DFT results

crystal & case & functional & remark & ¹⁷⁷Hf A-tensor eigenvalue of smallest magnitude [MHz] & ¹⁷⁷Hf principal hyperfine coupling constant (middle by magnitude) [MHz] & ¹⁷⁷Hf HFC principal value A_ii (greatest in magnitude) [MHz] \\
\hline
baddeleyite-type hafnium dioxide & Sr-F pair (Sr_Hf–F_O), charge 0, spin 1/2, on the O site with 3 Hf at a mean 2.08 Å, about C1 symmetry, nucleus: Hf with 7 O at 1.97 to 2.32 Å, 2.1 Å from the atom with the most spin & HSE06 & this charge is never the stable one; the isotropic part lacks core polarization & -21.3 & -23.4 & -25.6 \\